Calculated properties

Within r2SCAN, Hf5Co2Bi2 (Cmce) is found to have a ΔE_f of -0.29 eV/atom.

CuMgSi2P4 (I-4) was studied in r2SCAN, where its ΔE_f equals -0.30 eV/atom.